{"compound": "the reaction CFO* → CO* + F* on Mo(110)", "method": "optB88-vdW//rev-vdW-DF2", "remark": "not checked against measurements", "reaction energy (each species adsorbed separately) [eV]": -1.39}
{"compound": "the reaction CHCHCCHCHC* + O* → CCHCHCCHC* + OH* on Ru(10-11)", "method": "RPBE//rev-vdW-DF2", "remark": "not checked against measurements", "reaction energy (each species adsorbed separately) [eV]": 0.11}